{"compound": "rhombohedral InLiNa2Cl6", "space_group": "No. 146", "method": "RS-DDH", "calculated E_gap [eV]": 7.20}
{"compound": "monoclinic arsenic(III) selenide (As2Se3)", "space_group": "No. 12", "system": "uniaxial strain ∥ [100]: +3%, transverse dimensions constant", "method": "rVV10", "lowest zone-center optical phonon frequency (negative if imaginary) [cm^-1]": 44.11}
{"compound": "cubic Cs2SCl6", "space_group": "No. 225", "method": "PET-OMAD-S (machine-learned potential)", "remark": "without LO-TO splitting", "highest optical phonon frequency at Γ [cm^-1]": 358}
{"compound": "rhombohedral IrTi3Ta2", "space_group": "No. 166", "method": "PBEsol+DMFT", "largest lasting magnetic moment of any d shell in the paramagnetic regime [μ_B]": 0.111, "largest instantaneous d-shell magnetic moment [μ_B]": 1.611, "m*/m_band": 1.097}
{"compound": "RhSn", "space_group": "P63/mmc", "system": "on the lattice of RhBi", "method": "DFT-r2SCAN", "DOS within ~0.2 eV of E_F [states/eV per atom]": 0.428, "⟨v_F⟩ [10⁵ m/s]": 7.115}
{"compound": "tetragonal YSrSi4", "space_group": "No. 119", "method": "PET-OMat-S (machine-learned potential)", "compression modulus [GPa]": 67}
{"compound": "orthorhombic InAgSTe", "space_group": "No. 24", "method": "DFT-r2SCAN", "electron effective mass m* [m_e]": 0.09}
{"compound": "cubic TaAu3S4", "space_group": "No. 215", "method": "DFT-PBEsol", "remark": "doubtful", "static k value": 7.9}
{"compound": "tetragonal InK2H5", "space_group": "No. 123", "method": "DFT-PBEsol", "remark": "without LO-TO splitting", "highest optical phonon frequency at Γ [cm^-1]": 1420}
{"compound": "AgNi2In", "space_group": "P63/mmc", "method": "DFT-r2SCAN", "ab-plane electron-phonon resistivity at 300 K [micro-ohm cm]": 12.91, "c-axis resistivity due to electron-phonon scattering at 300 K [micro-ohm cm]": 11.44, "electron-phonon coupling parameter": 0.302, "electron mean free path λ (300 K) [nm]": 8.772}
{"compound": "tetragonal PbZrO4", "space_group": "No. 88", "method": "HISS", "calculated E_gap [eV]": 3.74}
{"compound": "Ti3Nb2Zn", "space_group": "Cmmm", "method": "DFT-r2SCAN", "heat of formation [eV/atom]": -0.03}
{"compound": "monoclinic ordered SrZr0.5Ti0.5O3", "space_group": "No. 12", "method": "SevenNet-0 (machine-learned potential)", "heat of formation [eV/atom]": -3.22}
{"compound": "cubic InTi3", "space_group": "No. 221", "method": "DFT-PBEsol", "DOS within ~0.2 eV of E_F [states/eV per atom]": 1.030, "ħω_p (directional average) [eV]": 3.212, "direction-averaged ρλ [10⁻¹⁶ Ω m²]": 13.40}
{"compound": "monoclinic AlIn2Sb3", "space_group": "No. 8", "method": "DFT-r2SCAN", "lowest zone-center optical phonon frequency (negative if imaginary) [cm^-1]": 39.52}
{"compound": "trigonal In3P2As", "space_group": "No. 164", "system": "uniaxial [0001] strain of -1%", "method": "DFT-PBEsol", "DOS within ~0.2 eV of E_F [states/eV per atom]": 0.469, "ħω_p (directional average) [eV]": 6.290, "Drude plasma frequency for light polarized in the basal plane [eV]": 6.278, "c-axis unscreened plasma energy [eV]": 6.312, "direction-averaged ρλ [10⁻¹⁶ Ω m²]": 10.65, "ρ_0λ within the basal plane [10⁻¹⁶ Ω m²]": 10.79}